[r2SCAN+rVV10] PdS2 (P6_3/mmc, No. 194) (remark: doubtful: it includes the strain energy of another functional's geometry): relative total energy (Pbca phase taken as zero) = 395.8 meV per atom